Simulation summary

Q: What does RPBE give for rhombohedral Bi₂MgO₆Ti (R3, rhombohedral) (+1.6% biaxial strain parallel to (0001), zero out-of-plane strain)?
A: The calculated bandgap is 2.7 eV.

Q: What does r2SCAN give for orthorhombic AuLa (Cmcm, orthorhombic) ((001) plane strained biaxially by -1%)?
A: The calculated bandgap is 0.0 eV.